1. bare wurtzite ZnO(10-10), Cl atom (bonded to 3 Zn of the surface) of the adsorbed product of the step MoO2Cl* → MoO2* + Cl* (earlier: MoO2Cl2 dissociates at its bond to Cl), coverage 0.75 per nm²: r2SCAN+rVV10 (remark: the product may have lower forms) shortest bond length Cl-Zn (to the surface) 2.33 Å, longest bond length Cl-Zn (to the surface) 2.62 Å, height above the adsorbate-free surface's top heavy atom 0.5 Å